Computed values

Within DD-PBE0 on HSE06 geometries, Au on Si's site next to interstitial F in diamond cubic Si [Fd-3m] (charge -1, spin 1/2, about Cs symmetry, nucleus: Si with 4 Si at 2.35 to 2.36 Å, 3.79 Å from the atom with the most spin) (remark: sensitive to the k-mesh; the isotropic part lacks core polarization) is found to have a ²⁹Si Fermi contact term of -24.1 MHz and an axial component b of the ²⁹Si hyperfine tensor (A∥ = a + 2b) of -3.75 MHz.